diamond(100)-(2×1), with one H on each dimer atom, etch step (*C)2(*CH)CH + HCl(g) → (*C)2(*CH)CCl + H2(g) (HCl replacing H), 1.01 nm² cell by r2SCAN+rVV10 -> equilibrium length of the product's new C-Cl bond 1.82 Å